formula & symmetry & case & method & result & expt. \\
\hline
orthorhombic KAuS & Cmcm, no. 63 & - & DFT (r2SCAN) & calculated density 5.38 g/cm³; E$_{compound}$ − E$_{competing}$ phases -20 meV per atom; E$_{coh}$ per atom 3.29 eV per atom & - \\
tetragonal Li$_{2}$BaSiSe$_{4}$ & I$\bar{4}$2m, no. 121 & - & r2SCAN+rVV10 & calculated density 4.14 g/cm³; E$_{compound}$ − E$_{competing}$ phases -17 meV per atom; E$_{coh}$ per atom 4.06 eV per atom & density 4.16 g/cm³ (tetragonal, calculated from X-ray cell) \\
monoclinic Cs$_{2}$CdSnSe$_{4}$ & C2/c, no. 15 & - & r2SCAN+rVV10 & calculated density 4.77 g/cm³; E$_{compound}$ − E$_{competing}$ phases -14 meV per atom; E$_{coh}$ per atom 3.17 eV per atom & - \\
tetragonal CaLaY$_{2}$Te$_{4}$ & P4/mmm, no. 123 & - & r2SCAN+rVV10 & calculated density 5.84 g/cm³; E$_{compound}$ − E$_{competing}$ phases 56 meV per atom; E$_{coh}$ per atom 4.82 eV per atom; density of states at the Fermi level 0.49 per eV per atom & - \\
Ba3PbNiCrRe2O12 & R3m & - & DFT (r2SCAN) & calculated density 8.44 g/cm³; E$_{compound}$ − E$_{competing}$ phases 40 meV per atom; E$_{coh}$ per atom 5.52 eV per atom; density of states at the Fermi level 0.43 per eV per atom & - \\
Na2PdTe2 & Immm & no spin & r2SCAN+rVV10 & calculated density 5.06 g/cm³; E$_{coh}$ per atom 3.11 eV per atom; density of states at the Fermi level 0.056 per eV per atom & - \\
Zn3GaO4 & I-42m & - & DFT (r2SCAN) & calculated density 5.62 g/cm³; E$_{compound}$ − E$_{competing}$ phases 131 meV per atom; E$_{coh}$ per atom 3.86 eV per atom; density of states at the Fermi level 0.10 per eV per atom & - \\
orthorhombic Be$_{2}$ZrO$_{4}$ & Pba2, no. 32 & - & DFT (r2SCAN) & calculated density 4.73 g/cm³; E$_{compound}$ − E$_{competing}$ phases 166 meV per atom & - \\
Fe7Ga3As & P63/mmc & - & DFT (r2SCAN) & calculated density 7.83 g/cm³; E$_{compound}$ − E$_{competing}$ phases 146 meV per atom; E$_{coh}$ per atom 4.03 eV per atom; density of states at the Fermi level 0.37 per eV per atom & - \\
orthorhombic Ti$_{5}$Si$_{4}$ & Pnma, no. 62 & - & DFT (r2SCAN) & calculated density 4.30 g/cm³; E$_{compound}$ − E$_{competing}$ phases -17 meV per atom; E$_{coh}$ per atom 5.49 eV per atom; density of states at the Fermi level 0.52 per eV per atom & Ti5Si4 (tetragonal, P41212): density 4.25 g/cm³ \\
MnZrCl4 & P3m1 & - & r2SCAN+U+rVV10 & calculated density 3.65 g/cm³ & - \\
triclinic La$_{3}$Mo$_{2}$O$_{10}$ & P1, no. 1 & - & r2SCAN+U & calculated density 5.93 g/cm³; E$_{compound}$ − E$_{competing}$ phases 47 meV per atom & - \\